Simulation summary

| Formula | Symmetry | Case | Functional | Remark | Result |
|---|---|---|---|---|---|
| amorphous mixed oxide of indium, gallium and zinc in the atomic proportions 2:1:1 | - | O atom (bonded to 1 Ga and 2 Zn at 1.85 to 2.00 Å), quenched structure 2, no defects | r2SCAN | such values missed their lab check; a learned potential made the glass | ¹⁷O quadrupole coupling C_Q (eQV_zz/h) 5.74 MHz; quadrupolar asymmetry parameter ηQ 0.47 |
| gas-phase dissociative ionization e⁻ + MoCl3(OiPr) → MoCl2(OiPr)⁺ + Cl + 2 e⁻ | - | - | B2GP-PLYP-D3(BJ)//ωB97X-D3(BJ) | not checked against measurements | thermodynamic energy threshold E_thr at 0 K 11.08 eV |
| Si | Fd-3m | ordered As-for-Si substitution (1 per 16 Si sites), neutral Si15As supercell, space group F-43m, uniaxial tension along [111], all other stress components relaxed | r2SCAN | - | lateral strain ε_lat normal to the plane containing the load axis and [1-10] at 1% longitudinal tensile strain -0.2 %; lateral strain ε_lat normal to the plane containing the load axis and [1-10] at 2.5% longitudinal tensile strain -0.6 %; lateral strain ε_lat normal to the plane containing the load axis and [1-10] at 5% longitudinal tensile strain -1.0 %; lateral strain ε_lat normal to the plane containing the load axis and [1-10] at 7.5% longitudinal tensile strain -1.3 %; lateral strain ε_lat normal to the plane containing the load axis and [1-10] at 10% longitudinal tensile strain -1.6 %; lateral strain ε_lat normal to the plane containing the load axis and [1-10] at 12.5% longitudinal tensile strain -1.8 % |
| monoclinic HfO2 | P21/c | C on O's site next to C on O's site, charge +1, spin 1/2, on the O site with 3 Hf at a mean 2.08 Å and the O site with 3 Hf at a mean 2.08 Å, about C1 symmetry | DD-PBE0 on HSE06 geometries | - | sum of C atomic spin populations 0.53 electrons; sum of Hf atomic spin populations 0.29 electrons; sum of O atomic spin populations 0.17 electrons |
| H-terminated Si0.5Ge0.5(100)-(2×1) with one H per dimer atom | - | etch step (*Si)2(*SiH)Ge(OH) + H2O(g) → (*Si)2Ge(OH)2 + *SiH2 (H2O breaking the Ge-Si dimer bond), at the Ge atom initially bonded to one O (1.81 Å) and three Si (2.40, 2.42, 2.46 Å), 2.46 Å bond cleaved, 1.22 nm² surface cell | HSE06-D3(BJ)//r2SCAN+rVV10 with a ωB97M-V cluster correction | r2SCAN+rVV10 missed its lab check on barriers; one random arrangement of the alloy | activation energy from the adsorbed state 1.56 eV; TS energy relative to isolated reactants 1.08 eV; reverse barrier height 1.47 eV |
| cubic AlP | - | substitutional boron impurity at the aluminum site (B_Al), electrically neutral | PBEsol | - | B–P distance to the 4 nearest P neighbors 2.07 Å; B–P stretching force constant for the 4 nearest P neighbors 4.7 eV/Å² |
| tBuNHNH2 adsorbed on bare Cu(111) | - | undissociated, 1.14 molecules/nm² | rev-vdW-DF2 | - | shortest bond length between an N atom of the adsorbate and an Cu atom of the surface 2.13 Å |
| amorphous In-Zn oxide (In:Zn = 1:3) | - | Zn atom (bonded to 4 O; 3.64 Å from the defect) at an O vacancy holding two H (charge 0; as two H on metals; the missing O was bonded to 1 In and 3 Zn; nearest metals Zn at 1.9 Å, Zn at 2.1 Å, Zn at 2.2 Å, In at 2.3 Å and Zn at 3.0 Å) | r2SCAN | not checked against measurements; a learned potential made the glass; with the core hole its sign may differ | Zn 1s binding energy shift in the initial-state approximation, relative to the Zn mean in the pristine film -0.32 eV; ΔEB(Zn 1s, initial state) with respect to the same site in the defect-free cell -0.07 eV |
| β-Ga2O3 | C2/m | substitutional chromium impurity at the gallium site (Cr_Ga), charge +1, spin 1, on the Ga site with 6 O at a mean 2.00 Å, about Cs symmetry, nucleus: Ga with 6 O at 1.93 to 2.12 Å, 3.14 Å from the atom with the most spin, mean of 2 alike | HSE06 | - | e²qQ/h for ⁶⁹Ga 10.4 MHz; electric field gradient asymmetry parameter 0.66; Voronoi atomic spin population ρ 0.002 electrons; l = 0 projected spin population in the atom's PAW sphere 0.002 electrons; p-orbital spin population in the atom's PAW sphere 0.001 electrons |
| adsorbed CH2OH on the Ru/Si-terminated (110) surface of CsCl-type RuSi | - | - | rev-vdW-DF2 | - | closest C(ads)–Ru(surf) contact 2.16 Å; closest O(ads)–Ru(surf) contact 2.29 Å; length of the C–H bond in the adsorbed state 1.10 Å; length of the C–O bond in the adsorbed state 1.49 Å; length of the O–H bond in the adsorbed state 0.98 Å |
| bixbyite In2O3 | Ia-3 | C on O's site next to a vacancy of O, charge 0, C1 symmetry | PBEsol at r2SCAN's lattice | the defect has a further local mode, which wasn't calculated | mean C–In distance (defect C to 3 In neighbours) 2.127 Å |
| palladium cluster (n = 2) on a bare alpha-phase Al2O3(0001) substrate | - | lowest-energy structure found, unreacted with the surface | PBEsol | the same calculation in r2SCAN+rVV10 missed its lab check; the flat form isn't level | Eb/n relative to isolated adatoms (positive = attractive) 0.43 eV; detachment energy of one atom to an isolated adatom 0.85 eV; energy per atom relative to the bulk metal 2.32 eV; mean adsorption energy per atom relative to free atoms (positive = exothermic) 2.13 eV |
| monoclinic HfZrO4 | Pc | missing oxygen atom paired with interstitial hydrogen (V_O–H_i), ferroelectric orthorhombic phase with alternating (001) planes of Hf and Zr, q = +1, at the O site neighboring 2 Hf at 2.04–2.14 Å and 1 Zr at 2.17 Å | r2SCAN | the H fills the vacancy | Bader charge of one Hf atom 2.1 Å from the defect center 2.61 e; Bader charge of one Hf atom 2.2 Å from the defect center 2.61 e; Bader charge of one Zr atom 2.3 Å from the defect center 2.63 e; Bader charge of one O atom 2.4 Å from the defect center -1.35 e; Bader charge of one O atom 2.6 Å from the defect center -1.32 e; average net Bader charge of 3 oxygen atoms at a distance of 2.7 Å from the defect centre -1.33 e |
| neutral Na atom interacting with a neutral Zn atom in vacuum | - | lowest state found, referenced to the free atoms | scalar-relativistic ωB97M-V | not checked against measurements | pair potential V(r) at r = 1 Å 54.25 eV; pair potential V(r) at r = 1.1 Å 34.54 eV; pair potential V(r) at r = 1.2 Å 22.80 eV; pair potential V(r) at r = 1.3 Å 15.63 eV; pair potential V(r) at r = 1.4 Å 11.08 eV; pair potential V(r) at r = 1.5 Å 8.091 eV |
| monoclinic ZrO2(010) between TiN(001) electrodes with 5.5 more O per nm² | - | O atom (bonded to 1 Ti at 1.78 Å and 1 Zr at 2.04 Å with an angle of 149°; 2.0 Å from the defect's centre; 2.0 Å into the monoclinic ZrO2(010) from the electrode's outer plane) at a Ti vacancy (in the electrode's outer plane) in a stack | r2SCAN ΔSCF | atoms' shifts narrowly missed their lab check; one small model of the interface; includes a wider rearrangement of the stack; atoms move off their sites | EB(O 1s, with defect) − EB(O 1s, same atom without defect) 0.40 eV |
| wz-Al0.67Sc0.33N with Ge and compensating vacancies on 18.8% and 6.25% of the cation lattice sites, respectively | - | cell and ions relaxed to zero stress, single Al20Sc16Ge9N48 SQS cell | HSE06 | not checked against measurements | unit-cell parameter a 3.299 Å; c 4.937 Å |
| CH adsorbed on O-precovered Ir(111) with 7.8 O atoms per nm² | - | A = 1.03 nm² | r2SCAN+rVV10//rev-vdW-DF2 | the same calculation in rev-vdW-DF2 missed its lab check on clean surfaces | formation energy relative to CH4(g) and H2(g) 1.45 eV; change in adsorbate binding energy from the clean surface (positive = weakened, negative = strengthened) 1.04 eV |
| electron-induced heterolytic cleavage SbHCl2 → SbCl2⁺ + H⁻ in the gas phase | - | - | CCSD(T)//ωB97X-D3(BJ) | not checked against measurements | thermodynamic energy threshold E_thr at 0 K 10.17 eV |
| gaseous CH | - | name: methylidyne | ωB97X-D3(BJ) | - | r(C-H) 1.124 Å |
| gas-phase dissociative ionization e⁻ + Si(SiMe3)Cl3 → SiCl3 + SiMe3⁺ + 2 e⁻ | - | - | B2GP-PLYP-D3(BJ)//ωB97X-D3(BJ) | not checked against measurements | thermodynamic energy threshold E_thr at 0 K 9.74 eV |
| the gas-phase dissociative electron attachment e⁻ + SnMe(OH) → SnMe + OH⁻ | - | - | CCSD(T)//ωB97X-D3(BJ) | not checked against measurements | thermodynamic energy threshold E_thr at 0 K 2.20 eV |
| hydroxylated α-cristobalite SiO2(101) (4.9 OH/nm², single silanols) | - | etch step (*O)3Si(CH3) + HF(g) → (*O)3SiF + CH4(g) (HF replacing CH3), in-plane cell area of 1.63 nm² | RPBE//r2SCAN+rVV10 | not checked against measurements | adsorption energy E_ads before reaction (negative = exothermic) -0.30 eV; energy of reaction for infinitely separated reactants and products -1.42 eV; reaction energy ΔE at the most favourable site found (isolated reactants to isolated products) -1.49 eV; ΔE_rxn from isolated reactants to adsorbed products (before desorption) -1.37 eV; E_des of the gaseous product -0.05 eV |
| gaseous SiO | - | name: silicon monoxide | ωB97M-V without VV10//ωB97X-D3(BJ) | - | electric dipole moment 3.36 D |
| elementary step MoO2(NH2)Cl* → MoO2(NH2)* + Cl* on β-Mo2N(001) (Mo/N termination) | - | - | rev-vdW-DF2 | this method missed its lab check; the program warned about an electronic state; the top lies below the separated reactants or products | activation energy from the adsorbed reactant 0.44 eV |